{"compound": "wurtzite GaN", "space_group": "P63mc", "system": "Ca on Ga's site next to Mn on Ga's site, charge 0, spin 3/2, about Cs symmetry, nucleus: Ga with 4 N at 1.94 to 1.97 Å, 3.14 Å from the atom with the most spin, mean of 2 alike", "method": "PBEsol on HSE06 geometries", "⁶⁹Ga nuclear quadrupole coupling eQV_zz/h [MHz]": 7.71, "Voronoi spin population of the atom [electrons]": 0.008}
{"compound": "β-Ga2O3", "space_group": "C2/m", "system": "Fe on Ga's site next to Si on Ga's site, charge +1, spin 5/2, on the Ga site with 4 O at a mean 1.84 Å and the Ga site with 6 O at a mean 2.00 Å, about Cs symmetry, nucleus: Ga with 4 O at 1.83 to 1.86 Å, 3.28 Å from the atom with the most spin, mean of 2 alike", "method": "r²SCAN on HSE06 geometries", "⁶⁹Ga nuclear quadrupole coupling eQV_zz/h [MHz]": 13.1, "Voronoi spin population of the atom [electrons]": 0.006}